DFT results

compound	case	method	remark	result
a shorted capacitor of polar (Pca21) Hf0.5Zr0.5O2 (001) between Si-ended CoSi2(001) electrodes	8 cation planes thick, ordered alloy, fluorite-type CoSi2 strained to fit the film, abrupt single-domain model, polarization counted from cubic fluorite, with 1/2 O added for each outermost cation at its top interface, polarized toward the top interface	r2SCAN+rVV10	the same calculation in HSE06 missed its lab check; the electrode is strained by up to 5.1%	electron barrier (interface that the polarization points away from) 1.47 eV; electron barrier (interface that the polarization points toward) 1.04 eV; hole barrier (interface that the polarization points away from) 3.12 eV; hole barrier (interface that the polarization points toward) 3.54 eV
a shorted capacitor of wurtzite Al0.86B0.14N (0001) between N-ended TiN(111) electrodes	8 cation planes thick, ordered alloy with zigzag chains of the rarer cation, rock-salt TiN strained to fit the film, single domain	r2SCAN+rVV10	the same calculation in HSE06 missed its lab check; an electrode reconstructed; an interface reacted	electron barrier (interface that the polarization points away from) 3.61 eV; electron barrier (interface that the polarization points toward) 3.59 eV; hole barrier (interface that the polarization points away from) 1.52 eV; hole barrier (interface that the polarization points toward) 1.55 eV
(0001)-oriented wurtzite-type Al₀.₈₆B₀.₁₄N between N-terminated MoN(0001) electrodes at zero bias	t = 8 cation layers, ordered zigzag chains of minority cations, MoN (NiAs type) strained to film, monodomain, abrupt interfaces	r2SCAN+rVV10	the same calculation in HSE06 missed its lab check; the electrode is strained by up to 6.4%; an electrode reconstructed; sensitive to spin	electron barrier (interface that the polarization points away from) 4.42 eV; electron barrier (interface that the polarization points toward) 2.91 eV; hole barrier (interface that the polarization points away from) 0.55 eV; hole barrier (interface that the polarization points toward) 2.07 eV
shorted FeCAP made of (001)-oriented Pca21 HfO₂ and Mo(110) electrodes	8 cation planes thick, bcc Mo strained to fit the film, abrupt single-domain model, polarization counted from cubic fluorite, with 1/2 O removed and 1/2 N added for each outermost cation at its top interface, polarized away from the top interface	LDA on r2SCAN+rVV10 geometries	the same calculation in HSE06 missed its lab check	electron barrier (interface that the polarization points away from) 1.73 eV; electron barrier (interface that the polarization points toward) 2.00 eV; hole barrier (interface that the polarization points away from) 2.58 eV; hole barrier (interface that the polarization points toward) 2.31 eV
shorted FeCAP made of (001)-oriented Pca21 Hf₀.₅Zr₀.₅O₂ and Mo(110) electrodes	8 cation planes thick, ordered alloy, bcc Mo strained to fit the film, abrupt single-domain model, polarization counted from cubic fluorite, with Zn in place of all the outermost cations and 1 O removed for each outermost cation at its top interface, polarized toward the top interface	PBEsol on r2SCAN+rVV10 geometries	the same calculation in HSE06 missed its lab check; the film became distorted at an interface	electron barrier (interface that the polarization points away from) 1.39 eV; electron barrier (interface that the polarization points toward) 1.46 eV; hole barrier (interface that the polarization points away from) 2.61 eV; hole barrier (interface that the polarization points toward) 2.55 eV
short-circuited Pt(111)/Hf₀.₅Zr₀.₅O₂(111)/Pt(111) capacitor with the film in the ferroelectric Pca2_1 phase	6 cation planes thick, ordered alloy, fcc Pt strained to fit the film, abrupt single-domain model, polarization counted from cubic fluorite, with Al in place of all the outermost cations and 1/2 O removed for each outermost cation at its top interface, polarized away from the top interface	LDA on r2SCAN+rVV10 geometries	the same calculation in HSE06 missed its lab check; an electrode reconstructed	electron barrier (interface that the polarization points away from) 2.05 eV; electron barrier (interface that the polarization points toward) 1.98 eV; hole barrier (interface that the polarization points away from) 1.87 eV; hole barrier (interface that the polarization points toward) 1.94 eV
shorted capacitor of tetragonal (P42/nmc) Hf0.5Zr0.5O2 (100) between RuAl(110) electrodes	8 cation planes thick, ordered alloy, clamped to the polar phase's lattice, pseudocubic indices, fourfold axis in the plane along the polar phase's long axis, CsCl-type RuAl strained to fit the film, abrupt single-domain model	TASK on r2SCAN+rVV10 geometries	the same calculation in HSE06 missed its lab check	electron barrier (mean of both interfaces) 1.58 eV; hole barrier (mean of both interfaces) 3.99 eV
shorted metal-ferroelectric-metal structure of Pca2_1 Hf₀.₅Zr₀.₅O₂(001) with Ti-terminated TiN(111) as top and bottom electrodes	8 cation planes thick, ordered alloy, rock-salt TiN strained to fit the film, abrupt single-domain model, polarization counted from cubic fluorite, with Sc in place of all the outermost cations and 1/2 O removed for each outermost cation at its top interface, polarized toward the top interface	TASK on r2SCAN+rVV10 geometries	the same calculation in HSE06 missed its lab check; electrons in the film probably pin an interface's barrier; the film became distorted at an interface	electron barrier (interface that the polarization points away from) 1.06 eV; electron barrier (interface that the polarization points toward) 0.45 eV; hole barrier (interface that the polarization points away from) 4.27 eV; hole barrier (interface that the polarization points toward) 4.87 eV
shorted thin-film capacitor of wurtzite-structured Ga₀.₆₇Sc₀.₃₃N(0001) with Al-terminated IrAl(001) as top and bottom electrodes	t = 8 cation layers, ordered zigzag chains of minority cations, IrAl (CsCl type) strained to film, monodomain, abrupt interfaces	spin-polarized r2SCAN+rVV10 on geometries relaxed without spin	the same calculation in HSE06 missed its lab check	electron barrier (interface that the polarization points away from) 0.71 eV; electron barrier (interface that the polarization points toward) 1.93 eV; hole barrier (interface that the polarization points away from) 2.78 eV; hole barrier (interface that the polarization points toward) 1.56 eV
a shorted capacitor of polar (Pca21) ZrO2 (111) between Cr(111) electrodes	6 cation planes thick, bcc Cr strained to fit the film, abrupt single-domain model, polarization counted from cubic fluorite	r2SCAN+rVV10	the same calculation in HSE06 missed its lab check; the electrode is strained by up to 6.5%; an electrode reconstructed; sensitive to spin	electron barrier (interface that the polarization points away from) 0.94 eV; electron barrier (interface that the polarization points toward) 1.33 eV; hole barrier (interface that the polarization points away from) 3.46 eV; hole barrier (interface that the polarization points toward) 3.07 eV
shorted FeCAP made of (001)-oriented Pca21 Hf₀.₅Zr₀.₅O₂ and W(110) electrodes	film 8 cation planes thick, ordered alloying, bcc W at the film's in-plane lattice constant, sharp monodomain, cubic fluorite reference for P, Pt monolayer substituting the top electrode's film-side first plane, polarization pointing from the top interface toward the bottom	HSE06 band edges on the r2SCAN+rVV10 line-up	this method missed its lab check; an electrode reconstructed	electron barrier (interface that the polarization points away from) 2.69 eV; electron barrier (interface that the polarization points toward) 2.49 eV; hole barrier (interface that the polarization points away from) 3.06 eV; hole barrier (interface that the polarization points toward) 3.26 eV
shorted FeCAP made of (001)-oriented Pca21 ZrO₂ and Mo(110) electrodes	8 cation planes thick, bcc Mo strained to fit the film, abrupt single-domain model, polarization counted from cubic fluorite, with 1/2 H added for each outermost cation at its top interface, polarized toward the top interface	TASK on r2SCAN+rVV10 geometries	the same calculation in HSE06 missed its lab check	electron barrier (interface that the polarization points away from) 1.71 eV; electron barrier (interface that the polarization points toward) 1.59 eV; hole barrier (interface that the polarization points away from) 3.41 eV; hole barrier (interface that the polarization points toward) 3.53 eV
a shorted capacitor of tetragonal (P4mm) PbZr0.5Ti0.5O3 (001) between Rh(001) electrodes	17 cation planes thick, ending in (Zr,Ti)O2, ordered alloy, fcc Rh strained to fit the film, abrupt single-domain model	HSE06 band edges on the r2SCAN+rVV10 line-up	this method missed its lab check; the electrode is strained by up to 6.0%	electron barrier (interface that the polarization points away from) 1.74 eV; electron barrier (interface that the polarization points toward) 0.76 eV; hole barrier (interface that the polarization points away from) 1.80 eV; hole barrier (interface that the polarization points toward) 2.78 eV
CoAl(110)/FE-Hf₀.₅Zr₀.₅O₂(001) (Pca2_1)/CoAl(110) junction at zero bias (short circuit)	single-domain ordered-alloy film of 8 cation layers, abrupt interfaces, CsCl-type CoAl coherently strained to the film, cubic fluorite as the polarization reference	PBEsol on r2SCAN+rVV10 geometries	the same calculation in HSE06 missed its lab check; the electrode is strained by up to 6.9%; sensitive to spin	electron barrier (interface that the polarization points away from) 1.08 eV; electron barrier (interface that the polarization points toward) 2.15 eV; hole barrier (interface that the polarization points toward) 1.91 eV
a shorted capacitor of wurtzite Al0.67Sc0.33N (0001) between Pt(111) electrodes	8 cation planes thick, ordered alloy with zigzag chains of the rarer cation, fcc Pt strained to fit the film, single domain, with In in place of all the outermost cations at its top interface, polarized away from the top interface	PBEsol on r2SCAN+rVV10 geometries	the same calculation in HSE06 missed its lab check; an interface reacted	electron barrier (interface that the polarization points away from) 2.09 eV; electron barrier (interface that the polarization points toward) 1.71 eV; hole barrier (interface that the polarization points away from) 0.59 eV; hole barrier (interface that the polarization points toward) 0.97 eV
shorted FeCAP made of (001)-oriented Pca21 HfO₂ and W(110) electrodes	8 cation planes thick, bcc W strained to fit the film, abrupt single-domain model, polarization counted from cubic fluorite, with 1 O added for each outermost cation at its top interface, polarized toward the top interface	RPBE on r2SCAN+rVV10 geometries	the same calculation in HSE06 missed its lab check	electron barrier (interface that the polarization points away from) 1.63 eV; electron barrier (interface that the polarization points toward) 1.65 eV; hole barrier (interface that the polarization points away from) 2.91 eV; hole barrier (interface that the polarization points toward) 2.89 eV
a shorted capacitor of polar (Pca21) Hf0.5Zr0.5O2 (001) between Ti-ended TiB2(0001) electrodes	8 cation planes thick, ordered alloy, AlB2-type TiB2 strained to fit the film, abrupt single-domain model, polarization counted from cubic fluorite	PBEsol with a finer k-mesh on r2SCAN+rVV10 geometries	the same calculation in HSE06 missed its lab check; a band edge is near the Fermi level in r2SCAN+rVV10, so carriers may spill into the film; electrons in the film probably pin an interface's barrier	electron barrier (interface that the polarization points toward) 0.15 eV
short-circuited Ir(111)/Hf₀.₅Zr₀.₅O₂(111)/Ir(111) capacitor with the film in the ferroelectric Pca2_1 phase	6 cation planes thick, ordered alloy, fcc Ir strained to fit the film, abrupt single-domain model, polarization counted from cubic fluorite, with 1/2 N added for each outermost cation at its top interface, polarized away from the top interface	RPBE on r2SCAN+rVV10 geometries	the same calculation in HSE06 missed its lab check	electron barrier (interface that the polarization points away from) 2.54 eV; electron barrier (interface that the polarization points toward) 2.08 eV; hole barrier (interface that the polarization points away from) 1.58 eV; hole barrier (interface that the polarization points toward) 2.04 eV
short-circuited Mo(110)/wurtzite Al₀.₆₇Sc₀.₃₃N(0001)/Mo(110) capacitor	8 cation planes thick, ordered alloy with zigzag chains of the rarer cation, bcc Mo strained to fit the film, single domain, with Si in place of all the outermost cations at its top interface, polarized away from the top interface	PBEsol on r2SCAN+rVV10 geometries	the same calculation in HSE06 missed its lab check; an interface reacted	electron barrier (interface that the polarization points away from) 0.56 eV; electron barrier (interface that the polarization points toward) 1.09 eV; hole barrier (interface that the polarization points away from) 2.13 eV; hole barrier (interface that the polarization points toward) 1.60 eV
a shorted capacitor of wurtzite Al0.75Sc0.25N (0001) between V(110) electrodes	8 cation planes thick, ordered alloy with zigzag chains of the rarer cation, bcc V strained to fit the film, single domain	spin-polarized r2SCAN+rVV10 on geometries relaxed without spin	the same calculation in HSE06 missed its lab check; the electrode is strained by up to 5.3%; an interface reacted	electron barrier (interface that the polarization points away from) 1.15 eV; electron barrier (interface that the polarization points toward) 1.74 eV; hole barrier (interface that the polarization points away from) 3.02 eV; hole barrier (interface that the polarization points toward) 2.43 eV
short-circuited Pt(111)/wurtzite AlN(0001)/Pt(111) capacitor	8 cation planes thick, fcc Pt strained to fit the film, single domain, with 1/3 F added for each outermost cation at its top interface, polarized toward the top interface	PBEsol on r2SCAN+rVV10 geometries	the same calculation in HSE06 missed its lab check; an electrode reconstructed	electron barrier (interface that the polarization points away from) 2.94 eV; electron barrier (interface that the polarization points toward) 2.42 eV; hole barrier (interface that the polarization points away from) 1.26 eV; hole barrier (interface that the polarization points toward) 1.78 eV
shorted metal-ferroelectric-metal structure of Pca2_1 HfO₂(001) with Ti-terminated TiN(111) as top and bottom electrodes	8 cation planes thick, rock-salt TiN strained to fit the film, abrupt single-domain model, polarization counted from cubic fluorite, with 1/2 O removed for each outermost cation at its top interface, polarized away from the top interface	HSE06 band edges on the r2SCAN+rVV10 line-up	this method missed its lab check	electron barrier (interface that the polarization points away from) 1.68 eV; electron barrier (interface that the polarization points toward) 1.69 eV; hole barrier (interface that the polarization points away from) 4.46 eV; hole barrier (interface that the polarization points toward) 4.45 eV
shorted thin-film capacitor of wurtzite-structured Ga₀.₆₇Sc₀.₃₃N(0001) with Rh-terminated RhAl(001) as top and bottom electrodes	t = 8 cation layers, ordered zigzag chains of minority cations, RhAl (CsCl type) strained to film, monodomain, abrupt interfaces	PBEsol with a finer k-mesh on r2SCAN+rVV10 geometries	the same calculation in HSE06 missed its lab check	electron barrier (interface that the polarization points away from) 1.93 eV; electron barrier (interface that the polarization points toward) 1.49 eV; hole barrier (interface that the polarization points away from) 1.09 eV; hole barrier (interface that the polarization points toward) 1.53 eV
short-circuited Pd(111)/wurtzite Ga₀.₆₇Sc₀.₃₃N(0001)/Pd(111) capacitor	thickness 8 cation planes, cation-ordered alloy (zigzag chains of the less abundant cation), fcc-Pd strained in plane to the ferroelectric, atomically sharp interfaces, monodomain	PBEsol with a finer k-mesh on r2SCAN+rVV10 geometries	the same calculation in HSE06 missed its lab check	electron barrier (interface that the polarization points away from) 1.98 eV; electron barrier (interface that the polarization points toward) 1.83 eV; hole barrier (interface that the polarization points away from) 1.06 eV; hole barrier (interface that the polarization points toward) 1.21 eV
shorted FeCAP made of (111)-oriented Pca21 ZrO₂ and Ru(0001) electrodes	6 cation planes thick, hcp Ru strained to fit the film, abrupt single-domain model, polarization counted from cubic fluorite, with 1 O removed for each outermost cation at its top interface, polarized away from the top interface	RPBE on r2SCAN+rVV10 geometries	the same calculation in HSE06 missed its lab check	electron barrier (interface that the polarization points away from) 1.25 eV; electron barrier (interface that the polarization points toward) 1.59 eV; hole barrier (interface that the polarization points away from) 2.65 eV; hole barrier (interface that the polarization points toward) 2.31 eV
shorted thin-film capacitor of wurtzite-structured Al₀.₇₅Y₀.₂₅N(0001) with N-terminated ZrN(111) as top and bottom electrodes	8 cation planes across the film, ordered cation sublattice with zigzag chains of the minority species, film's in-plane lattice imposed on NaCl-type ZrN, no domain walls	r2SCAN+rVV10	the same calculation in HSE06 missed its lab check; an electrode reconstructed; an interface reacted	electron barrier (interface that the polarization points away from) 2.77 eV; electron barrier (interface that the polarization points toward) 1.92 eV; hole barrier (interface that the polarization points away from) 0.56 eV; hole barrier (interface that the polarization points toward) 1.40 eV
shorted FeCAP made of (111)-oriented Pca21 Hf₀.₅Zr₀.₅O₂ and Ru(0001) electrodes	6 cation planes thick, ordered alloy, hcp Ru strained to fit the film, abrupt single-domain model, polarization counted from cubic fluorite, with Hf in place of all the outermost cations at its top interface, polarized toward the top interface	HSE06 band edges on the r2SCAN+rVV10 line-up	this method missed its lab check	electron barrier (interface that the polarization points away from) 2.23 eV; electron barrier (interface that the polarization points toward) 2.35 eV; hole barrier (interface that the polarization points away from) 3.50 eV; hole barrier (interface that the polarization points toward) 3.39 eV
tetragonal BaTiO₃(001) thin film (space group P4mm) with chromium (001) top and bottom electrodes shorted together	17 cation planes thick, ending in BaO, bcc Cr strained to fit the film, started as one domain, polarity named as it started	spin-polarized r2SCAN+rVV10 on geometries relaxed without spin	the same calculation in HSE06 missed its lab check; the film split into two opposed domains, so its polarization and field are only means; carriers spilled into the film in r2SCAN+rVV10, so barriers and fields reflect a pinned band edge, not the interface; rough, as the potential in the film isn't linear	electron barrier (interface that the polarization points away from) -0.45 eV; electron barrier (interface that the polarization points toward) -0.43 eV; hole barrier (interface that the polarization points away from) 2.60 eV; hole barrier (interface that the polarization points toward) 2.58 eV
tetragonal PbTiO₃(001) thin film (space group P4mm) with copper (001) top and bottom electrodes shorted together	thickness 16 cation planes, TiO₂ at the lower interface and PbO at the upper, fcc Cu at the film's in-plane lattice constant, abrupt interfaces, one domain, P↑ pointing at the top interface	LDA on r2SCAN+rVV10 geometries	the same calculation in HSE06 missed its lab check; the electrode is strained by up to 8.7%; a band edge is near the Fermi level in r2SCAN+rVV10, so carriers may spill into the film	electron barrier (interface that the polarization points away from) 0.77 eV; electron barrier (interface that the polarization points toward) 0.07 eV; hole barrier (interface that the polarization points away from) 0.85 eV; hole barrier (interface that the polarization points toward) 1.55 eV
shorted capacitor of polar (Pca21) Hf0.5Zr0.5O2 (001) on Ti-ended TiN(111) and under Ta(110)	8 cation planes thick, ordered alloy, rock-salt TiN and bcc Ta strained to fit the film, abrupt single-domain model, polarization counted from cubic fluorite, polarized away from the top interface	PBEsol on r2SCAN+rVV10 geometries	the same calculation in HSE06 missed its lab check; the film became distorted at an interface	electron barrier (interface that the polarization points away from) 0.86 eV; electron barrier (interface that the polarization points toward) 0.32 eV; hole barrier (interface that the polarization points away from) 3.15 eV; hole barrier (interface that the polarization points toward) 3.69 eV
shorted capacitor of tetragonal (P4mm) BaTiO3 (001) on SrO-ended SrRuO3(001) and under TiN(001)	17 cation planes thick, ending in TiO2, cubic perovskite SrRuO3 and rock-salt TiN strained to fit the film, abrupt single-domain model, polarized away from the top interface	RPBE on r2SCAN+rVV10 geometries	the same calculation in HSE06 missed its lab check; the top electrode is strained by up to 6.1%; sensitive to the k-mesh; sensitive to spin; a band edge is near the Fermi level in r2SCAN+rVV10, so carriers may spill into the film; electrons in the film probably pin an interface's barrier	electron barrier (interface that the polarization points away from) 0.04 eV; electron barrier (interface that the polarization points toward) 0.00 eV; hole barrier (interface that the polarization points away from) 1.87 eV; hole barrier (interface that the polarization points toward) 1.91 eV
a shorted capacitor of wurtzite AlN (0001) between Ru(0001) electrodes	8 cation planes thick, hcp Ru strained to fit the film, abrupt single-domain model, with 1/3 N added for each outermost cation at its top interface, polarized away from the top interface	RPBE on r2SCAN+rVV10 geometries	the same calculation in HSE06 missed its lab check	electron barrier (interface that the polarization points away from) 2.12 eV; electron barrier (interface that the polarization points toward) 2.79 eV; hole barrier (interface that the polarization points away from) 2.24 eV; hole barrier (interface that the polarization points toward) 1.57 eV